r2SCAN+rVV10 run on CuS2Br6 (P-1), (001) slab finished: surface energy γ = 0.15 J/m²
r²SCAN run on YbF2 (Fm-3m) finished: heat of formation = -4.03 eV atom⁻¹ [lab value: formation enthalpy = -4.09 eV/atom (298 K)]
r²SCAN run on CrAl6 (Cmcm) finished: cell volume per atom = 15.7 A^3/atom
Eliashberg theory (on r2SCAN's linear response, with PBEsol's spin-orbit correction) run on La5SbTe4 (I4/m), spin-orbit: if heavy finished: Tc from the isotropic Eliashberg equations using r2SCAN with any SOC correction applied = 0.0 K, superconducting transition temperature from anisotropic Eliashberg theory in r2SCAN, including any correction for spin-orbit coupling = 0.0 K, electron-phonon coupling strength = 0.35, logarithmic average phonon frequency ω_log in r2SCAN, including any spin-orbit correction = 10.1 meV, r2SCAN electronic specific heat coefficient γ, including any spin-orbit correction = 19.80 mJ/(mol K²), electron–phonon coupling constant times mean square phonon energy (r2SCAN, including any spin–orbit correction) = 45 meV²
r²SCAN run on Sr2VN3 (C2/c) finished: r2SCAN Boltzmann-transport lattice thermal conductivity κl along the best-conducting direction at room temperature = 2.18 W/mK
r2SCAN+U run on ZnMoO4 (P2/c) finished: relative weight of four-phonon processes in the scattering of heat-conducting phonons at room temperature (r2SCAN+U Boltzmann transport) = 10.8 %
r²SCAN run on NbMo2O6 (P42/mnm) finished: density = 6.10 g/cc, E_hull (compound itself excluded from the hull) = 52 meV per atom, E_coh per atom = 6.14 eV atom⁻¹
HSE06 run on Zn2SnO4 (R-3) finished: calculated band-gap energy = 2.86 eV